Computed values

TASK predicts that CuAuAl2Se4 (space group I-4) has a hole mass (harmonic mean over directions) of 0.722 m_e.
GW (G₀W₀@PBEsol) predicts that CdInGaGeN4 (space group I-4) has a calculated band gap of 1.39 eV.
r²SCAN gives a neutral Se vacancy (site 2 of 2) in Ba2SiSSe3 (space group P21/m) (28-atom cell) a mean outward shift of the defect site's first shell of neighbours of -0.395 Å and a largest shift of a host atom of 0.472 Å.
r²SCAN predicts that a neutral palladium-on-chlorine antisite in a sheet of PdCl2 (36-atom cell) has a calculated widest gap near the Fermi level of 0.489 eV and a calculated gap between filled and empty levels of 0.489 eV.
TM gives MgCd2STe2 (space group Imm2) a calculated band gap of 1.21 eV.
PBEsol+SOC gives a (001) film of CoNi2Al2 (about 7 Å thick (on the ordered crystal's own axes), with Cu for the outermost Ni) a calculated band gap of 0.00 eV.
r²SCAN predicts that a Ni2LaSi2(100) slab (space group P4/nmm) (8.1 Å film) has a work function of 3.79 eV.
r²SCAN gives a neutral vacancy on the fluorine sublattice in SnSrF6 (space group R-3) (32-atom cell) a net spin moment of the cell of 1 μB.
MACE-MPA-0 (machine-learned potential) gives a BiSrO3(11-20) slab (space group R-3) (9.1 Å film) a surface energy of 0.52 J/m².
PBEsol gives Ge substituting for Nb in Cu3Nb2O8 (space group P-1) (1 in 4) (remark: not the ground state; doubtful) a density of states within about 0.4 eV of the Fermi level of 0.341 states/eV per atom and a net spin moment of the cell of 4.145 μB.
vdW-DF-cx predicts that Ge substituting for Ga (site 1 of 2) in InGaAlP3 (space group Pm) (1 in 4) (remark: doubtful: it includes the strain energy of another functional's geometry) has a substitution energy of 1.41 eV.
HSE06 gives a (110) thin film of SnPd (about 10 Å thick, with Ge for the outermost Sn) a work function of 4.37 eV.
r²SCAN predicts that a neutral vacancy on the lithium sublattice in BaLi2As2 (space group I4/mmm) (45-atom cell, from the pure elements) (remark: doubtful) has a formation energy of 1.48 eV.
MS-B86bl gives a neutral oxygen interstitial in YLiS2 (space group I41/amd) (32-atom cell, from the pure elements) (remark: doubtful: it includes the strain energy of another functional's geometry) a formation energy of -0.78 eV.
GAM predicts that a sheet of VPtSe4 has a largest spin moment on one atom of 1.450 μB.
HISS gives a SnPbMgS3(11-20) slab (space group P3m1) (9.9 Å film) a calculated band gap of 1.30 eV.
r²SCAN predicts that a GaZnAg2Ca4(11-20) slab (space group R-3m) (5.1 Å film) has a density of states within about 0.2 eV of the Fermi level of 0.752 states/eV per atom.
PBEsol predicts that tungsten substituting for scandium in Sn2Al3RuSc3 (space group P-62m) (1 in 9) has a density of states within about 0.4 eV of the Fermi level of 0.366 states/eV per atom.
r²SCAN gives tellurium substituting for chlorine (2-fold site) in Cd3AsCl2Br (space group Pm) (1 in 8) a lattice constant a of 7.049 Å, a lattice constant b of 4.493 Å, a lattice constant c of 7.357 Å, a mean distance from the doped site to its 2 nearest neighbours of 2.794 Å and a change in volume per atom of -1.300 %.
r²SCAN gives Ag2SrBaSb2Se6 (space group Pm) a hole mass (harmonic mean over directions) of 0.909 m_e, a highest zone-centre vibration of the computed cell of 174.6 cm⁻¹ and an energy of mixing from BaAgSbSe3 and SrAgSbSe3 in the P21/m structure of 2.942 meV/atom.
TASK predicts that a 2D form of Mo2S2SeTe (space group C2/m) (2 layers) has a calculated smallest direct gap of 1.659 eV.
r2SCAN+rVV10 predicts that a neutral germanium-on-silicon antisite (site 1 of 4) in Ge2Si (space group Cm) (72-atom cell, Ge-rich) has a formation energy of 0.06 eV.
PBEsol predicts that Mo2WGe4Si2 (space group Fmm2) has a bulk modulus of 196 GPa.
r2SCAN+rVV10 gives a neutral O vacancy (site 6 of 8) in Ti3SiO8 (space group Cm) (36-atom cell) a calculated widest gap near the Fermi level of 2.964 eV and a calculated gap between filled and empty levels of 0.048 eV.